{"formula": "BH3 on ruthenium(10-15) with a Me-amd precoverage of 2.4 per nm²", "case": "1.69 nm² cell, Me-amd: N,N'-dimethylacetamidinate", "xc": "r2SCAN+rVV10//rev-vdW-DF2", "remark": "the same calculation in rev-vdW-DF2 missed its lab check on clean surfaces; the clean surface's cell may differ in width", "weakening of adsorption relative to the clean surface (positive if weaker) [eV]": 0.27}